When unstrained RbCl (Fm-3m) is measured, the electronic permittivity is 2.18 (298 K) and the refractive index is 1.487 (at 750 nm). Within DFT (PBEsol), RbCl (Fm-3m) (on the lattice of KCl) is found to have an orientationally averaged electronic relative permittivity ε_r,∞ of 2.570, a directionally averaged long-wavelength refractive index of 1.603 and an optical birefringence (extraordinary minus ordinary) of 0.000.
monoclinic Hf₅ZrN₆ (P2/m, No. 10) (biaxial ε_∥ = -1%, (001) plane) was studied in r2SCAN meta-GGA, where its D(E) averaged from about 0.4 eV below to about 0.4 eV above E_F equals 0.271 states/eV per atom, its strain energy equals 3.929 meV per atom and its half-trace of the in-plane stress tensor (compression negative) equals -5.114 GPa.